Ti2RuNiSi2 (R-3m) | PBEsol | mean atomic volume: 15.2 Å³ per atom
WMo3S4Se4 (Pm), -3% equibiaxial strain in (001), other strain components zero | HSE06@PBE | calculated band-gap energy: 1.22 eV
wurtzite aluminum nitride | GW (G0W0 from LDA) | calculated smallest direct gap: 5.917 eV; vs expt.: band gap 6.0 eV (direct)
GaLuO3 (Imm2) | HSE06 | calculated band-gap energy: 4.63 eV
BaPd2PAs (P4mm) | PBEsol | density of states within about 0.2 eV of the Fermi energy: 0.385 states/eV per atom
ordered RuGe0.5Si0.5 (P21) | PET-OMAD-S (machine-learned potential) | mean atomic volume: 13.5 Å³ per atom
Pb2FeNbO6 (P4/mmm), +1.5% biaxial strain parallel to (100) | LDA (VWN) | density of states within about 0.2 eV of the Fermi energy: 0.317 states/eV per atom | spin polarization near EF: -47.91 % | highest spin moment of any atom: 2.930 μ_B; vs expt.: unstrained PbFe0.5Nb0.5O3 (alloy, rhombohedral perovskite, R3): ordered moment 0.8 μB (polycrystal, for Fe, 77 K, neutron diffraction)
TaRhCo2 (P4/mmm), -0.75% biaxial strain in the (100) plane | PBEsol | cell parameter along the c axis: 3.618 angstrom | volumetric mass density: 13.45 g/cc | average nearest-neighbor distance: 2.579 angstrom | minimum first-shell distance around Ta: 2.579 angstrom | longest Ta–neighbour distance in the first coordination sphere: 2.619 angstrom | out-of-plane strain normal to (100): 0.727 %
O3-NaScO2 | rSCAN | calculated band-gap energy: 4.53 eV
cubic SrTiO3 (Pm-3m) | GW (G0W0 from PBE) | calculated band-gap energy: 3.31 eV; vs expt.: band gap 3.2 eV (bulk)
NbMoSe4 (P-6m2) | rev-vdW-DF2 | mean atomic volume: 21.2 Å³ per atom
Rb2SnAs2 (Ibam), fixed Cs2SnAs2 cell | PBEsol | electron effective mass: 0.15 mₑ
InGaCuO4 (R3m) | CHGNet 0.3.0 (machine-learned potential) | mean atomic volume: 12.0 Å³ per atom
Ca2SbNbTe6 (P-3m1) | PBEsol | volumetric mass density: 5.231 g/cc | average nearest-neighbor distance: 2.912 angstrom | a: 7.288 angstrom | cell parameter along the c axis: 7.318 angstrom | mean distance between the calcium site and the 12 closest atoms: 3.759 angstrom
TaWAl6 (P4/mmm) | EAM (force field) | incompressibility: 114 GPa
ScBi2AlO6 (R3) | TPSS (remark: doubtful: it includes the strain energy of another functional's geometry) | heat of formation: -2.24 eV/atom
CdMnCl4, ultrathin sheet, -1% in-plane uniaxial strain perpendicular to the shortest lattice vector | PBE (remark: doubtful) | hole eff. mass (directional harmonic avg.): 1.579 mₑ
Fe2CoPt (P2/m) | LDA | net magnetic moment μ: 1.83 Bohr magnetons per atom
Y3AlO6 (R3), -2.4% axial strain in the [11-20] direction | PBEsol | mean atomic volume: 12.4 Å³ per atom
VO (I4/mmm), at 8 GPa | PBE+U | net magnetic moment μ: 0.00 Bohr magnetons per atom
hafnium ditelluride (HfTe2), ultrathin sheet | r2SCAN (remark: doubtful: the gap is so narrow that the bands may be crossed or inverted) | calculated smallest direct gap: 0.852 eV
CaRh2 (Fd-3m), at 7.5 GPa | PBE (remark: without LO-TO splitting) | ω_max(Γ): 286 cm^-1
Nb8C5N (Cmmm), -1% biaxial strain parallel to (010) | PET-OMat-S (machine-learned potential) | strain energy per atom: 4.447 meV per atom | mean biaxial stress (tension positive): -5.804 GPa
yttrium orthoaluminate (YAlO3) (R3) | MACE-MPA-0 (machine-learned potential) | heat of formation: -3.24 eV/atom; vs expt.: YAlO3 (perovskite, Pnma): formation enthalpy -1813.4 kJ/mol, or -3.7589 eV/atom (298 K)